Computed values

Task: estimate the DFT-PBEsol result for Sc2AgTiN4 in P-6m2, No. 187 ((0001)-plane biaxial strain: -0.5%).
Answer: V/N 13 Å³ per atom

Task: estimate the DFT-PBEsol result for SnSiO4 in Cmmm, No. 65 ((001)-plane biaxial strain: +2%, cell clamped out of plane).
Answer: hole eff. mass (directional harmonic avg.) 1.398 m_0, E(ε) − E(0) 11.26 meV per atom and avg. in-plane stress (+ = tension) 9.159 GPa